With r2SCAN, we obtain for tetragonal Yb2Pt2Pb in P4/mbm, #127 a permittivity at 633 nm (ε1) of -4.1 and a permittivity at 633 nm (ε2) of 18.

With r2SCAN, we obtain for hexagonal Ba3Sr2Al5Sn in P-6m2, #187 a permittivity at 633 nm (ε1) of 1.0 and a permittivity at 633 nm (ε2) of 22.

Calculations on monoclinic PtGe in C2/m, #12 with r2SCAN yield a permittivity at 633 nm (ε1) of -4.2 and a permittivity at 633 nm (ε2) of 20.

Calculations on Mg2Pd8Se in Immm with r2SCAN yield a permittivity at 633 nm (ε1) of -2.8 and a permittivity at 633 nm (ε2) of 19.

Calculations on tetragonal CaPdCuAs2 in I-4m2, #119 with r2SCAN yield a permittivity at 633 nm (ε1) of -4.3 and a permittivity at 633 nm (ε2) of 14.

Calculations on monoclinic La4Mg5Co2 in P2/m, #10 with r2SCAN yield a permittivity at 633 nm (ε1) of -8.1 and a permittivity at 633 nm (ε2) of 15.

With r2SCAN+rVV10, we obtain for orthorhombic Ba2NiAs3 in Fmmm, #69 a permittivity at 633 nm (ε1) of 3.9 and a permittivity at 633 nm (ε2) of 14.

With r2SCAN, we obtain for rhombohedral Mg2Au4ZnIn in R-3m, #166 a permittivity at 633 nm (ε1) of -26 and a permittivity at 633 nm (ε2) of 27.

With r2SCAN, we obtain for orthorhombic Au8Zn3Ga2 in Cmmm, #65 a permittivity at 633 nm (ε1) of -22 and a permittivity at 633 nm (ε2) of 7.5.

With r2SCAN, we obtain for orthorhombic CaRu2B6 in Immm, #71 a permittivity at 633 nm (ε1) of 0.48 and a permittivity at 633 nm (ε2) of 19.

Calculations on YSc5Ni4 in P4/mmm with r2SCAN yield a permittivity at 633 nm (ε1) of -2.0 and a permittivity at 633 nm (ε2) of 9.7.

Calculations on cubic MgPdAuGa in F-43m, #216 with r2SCAN yield a permittivity at 633 nm (ε1) of -7.3 and a permittivity at 633 nm (ε2) of 2.5.

With r2SCAN, we obtain for tetragonal VRuIr2 in P4/mmm, #123 a permittivity at 633 nm (ε1) of 1.1 and a permittivity at 633 nm (ε2) of 42.

With r2SCAN, we obtain for ThFe2Ge2 in I4/mmm a permittivity at 633 nm (ε1) of 2.9 and a permittivity at 633 nm (ε2) of 22.

With r2SCAN, we obtain for monoclinic La4Ir2Au5 in P2/m, #10 a permittivity at 633 nm (ε1) of -0.18 and a permittivity at 633 nm (ε2) of 17.

Calculations on LaY2Se3 in Immm with r2SCAN+rVV10 yield a permittivity at 633 nm (ε1) of -3.6 and a permittivity at 633 nm (ε2) of 3.3.

With r2SCAN, we obtain for Pd2InSi in Pmmn a permittivity at 633 nm (ε1) of -1.4 and a permittivity at 633 nm (ε2) of 15.

Calculations on YRuPtGe2 in I-4m2 with r2SCAN yield a permittivity at 633 nm (ε1) of -0.53 and a permittivity at 633 nm (ε2) of 21.

With r2SCAN, we obtain for tetragonal Rh2IrAl3 in P4/mmm, #123 a permittivity at 633 nm (ε1) of 1.4 and a permittivity at 633 nm (ε2) of 14.

With r2SCAN, we obtain for hexagonal Sc6CoIn2 in P-62m, #189 a permittivity at 633 nm (ε1) of -0.19 and a permittivity at 633 nm (ε2) of 16.

With r2SCAN, we obtain for tetragonal ordered Hf0.5Zr0.5In in P4/mmm, #123 a permittivity at 633 nm (ε1) of 3.6 and a permittivity at 633 nm (ε2) of 17.

With r2SCAN, we obtain for LaRuIr2Al4 in R-3m a permittivity at 633 nm (ε1) of -0.28 and a permittivity at 633 nm (ε2) of 13.

With r2SCAN, we obtain for tetragonal CaOs2P2 in I4/mmm, #139 a permittivity at 633 nm (ε1) of 9.7 and a permittivity at 633 nm (ε2) of 7.5.

With r2SCAN, we obtain for Nb5Ru6Pd in Immm a permittivity at 633 nm (ε1) of 16 and a permittivity at 633 nm (ε2) of 39.